| Compound | Symmetry | Case | Method | Remark | Result |
|---|---|---|---|---|---|
| gas-phase reaction BMe2(NHiPr) → BHMe2 + HN=CMe2 | - | - | ωB97M-V//PBE0-D3(BJ) | not checked against measurements | single-step barrier height in enthalpy at 298 K 216.8 kJ/mol; Gibbs activation energy of the one-step reaction at 298 K and 1 bar 219 kJ/mol; Gibbs activation energy of the one-step reaction at 500 K and 1 bar 220 kJ/mol; Gibbs activation energy of the one-step reaction at 700 K and 1 bar 220 kJ/mol |
| In2O3 (amorphous) | - | O atom (bonded to 3 In; 3.55 Å from the defect) at interstitial H (charge +1; as a hydroxyl; nearest metals In at 2.6 Å, In at 2.7 Å, In at 2.8 Å, In at 2.9 Å and In at 3.1 Å) | r2SCAN meta-GGA | not checked against measurements; a learned potential made the glass; without the cell's charged background, about 0.2 eV higher per unit of positive charge; with the core hole its sign may differ | initial-state chemical shift of the O 1s binding energy from its mean in the defect-free film 0.33 eV; O 1s binding energy shift in the initial-state approximation, relative to the same atom without the defect 0.10 eV |
| the reaction MoO2(NH2)Cl2* → MoO2(NH2)Cl* + Cl* on β-Mo2N(001) | - | - | non-spin-polarized r2SCAN+rVV10//rev-vdW-DF2 in VASP | the same calculation in rev-vdW-DF2 missed its lab check; these minima needn't be the lowest | forward reaction barrier relative to the local minimum directly before the TS 0.079 eV; activation energy for the back reaction from the local minimum just after the saddle point 0.226 eV |
| SiHCl2 on Si-precovered (16.1 nm⁻²), Si-terminated CoSi2(111) | - | 1.12 nm² cell | rev-vdW-DF2 | - | shortest bond from adsorbate Si to surface Si 2.36 Å; Cl–Si bond length in the adsorbate 2.07 Å; Si–H bond length in the adsorbate 1.49 Å |
| corundum (Al2O3) | - | Ir in an interstitial position (Ir_i), net spin 0 μB at charge -1 and 1 μB at charge -2 | r2SCAN meta-GGA | the same atoms are lower as another defect; one vibration describes it poorly; such values missed their lab check | Huang-Rhys parameter for charge state -1, from the relaxed geometry of charge state -2 81; ħΩ (charge -1, -1/-2 configuration coordinate) 29 meV; ħΩ (charge -2, -1/-2 configuration coordinate) 29 meV; luminescence band width at 0 K for capture of a hole by the defect with charge -2 0.59 eV |
| antipolar Pbca ZrO2 (100) slab in vacuum (6 cation layers) | - | indexed on a 10.1 × 5.3 × 5.1 Å cell, with 1 × (O replaced by 2 F) on each face per 27 Å² cell | r2SCAN+rVV10 | not checked against measurements | average cation Bader charge in cation layer 1 from the surface (averaged over both surfaces) 2.68 e; average cation Bader charge in cation layer 2 from the surface (averaged over both surfaces) 2.67 e; average cation Bader charge in cation layer 3 from the surface (averaged over both surfaces) 2.68 e |
| amorphous SiO2 with 4.1 OH per nm² | - | reaction O-H* + MoF6 → O-MoF5* + HF at a full inhibitor layer of (dimethylamino)trimethylsilane (bound by SiMe3(NMe2) + H* → SiC3H9* + C2H7N; 2.8 per nm²), 1.45 nm² cell | rev-vdW-DF2//r2SCAN+rVV10 | not checked against measurements; one patch of a glass that a learned potential made; the slab has a lower form | transition-state energy relative to the separated reactants 1.71 eV; surface reaction barrier starting from the adsorbed state 1.98 eV; reaction energy from the separated reactants to the adsorbed products 0.65 eV; ΔE_rxn (separated reactants → separated products) 0.96 eV |
| Ta4N3 | I4/mmm, tetragonal | W–vacancy pair moving on the Ta sublattice, an ordered alloy, rich limits set by the pure elements or spontaneous vacancies, ignoring other compounds | optB86b-vdW on r2SCAN geometries | the same calculation in r2SCAN missed its lab check; a lower path may be missing; diffusion in real samples may be far faster | Ta-rich activation energy for diffusion via equilibrium vacancies 4.65 eV; N-rich activation energy for diffusion via equilibrium vacancies 3.85 eV |